Computed values

r2SCAN+rVV10 gives Cs4MgI6 (space group Im-3m) a net moment of 0.00 μB per atom.
r2SCAN predicts that Ca1 Fe6 Ga6 (space group Immm) (remark: the magnetic order is undecided) has a net moment of 0.00 μB per atom.
r2SCAN+U predicts that As2 Ni1 O7 Zn1 (space group P21/c) has a net moment of 0.00 μB per atom.
r2SCAN+D4 predicts that Al1 Zn1 (space group R-3m) has a net moment of 0.00 μB per atom.